According to r2SCAN with spin–orbit coupling + Boltzmann transport with a constant relaxation time, AuTe2Cl (Cmcm, #63) (at the r2SCAN equilibrium geometry, lattice constants ordered a < c < b) (remark: the same calculation in r2SCAN missed its lab check on Hall coefficients for a constant mean free path; without dispersion, so weakly bound layers or chains may lie too far apart; its Fermi surface is small, so slight doping could change this greatly; a component's sign depends on the scattering that is assumed; so anisotropic that a polycrystal's value can lie far from the mean; numerically unsure, as it hardly conducts in one direction) has an initial slope dρ_H/dB of the ordinary Hall resistivity for B ∥ a at 295 K (negative if electron-like) of -255 ×10⁻¹⁰ m³/C, an ordinary RH (B ∥ b, B → 0, 295 K) of 165 ×10⁻¹⁰ m³/C, a normal Hall coefficient at 295 K in a weak magnetic field parallel to c (negative for n-type conduction) of -18.3 ×10⁻¹⁰ m³/C and a low-field ordinary Hall constant at 295 K, averaged over field directions (positive if hole-like) of -36.2 ×10⁻¹⁰ m³/C.
At the LAK + Boltzmann transport with a constant mean free path level, spinel Co2NiS4 (r2SCAN-optimized geometry) (remark: the same calculation in r2SCAN missed its lab check) shows a weak-field ordinary Hall coefficient at 295 K of -4.63 ×10⁻¹⁰ m³/C.